{"formula": "Al3V (vanadium trialuminide)", "sg": "I4/mmm, No. 139", "case": "Vac(V)–N(i) complex, D0_22 structure", "xc": "PBEsol + defect scattering theory", "remark": "not checked against measurements; only the initial slope, as a whole at.% may add far less", "average residual resistivity per at.% over crystal directions, dilute limit [μΩ cm per at.%]": 138}